DFT results

Compound, Theory, Interfacial energy [J/m²]
In on a CdTe(110) substrate, r2SCAN, 0.09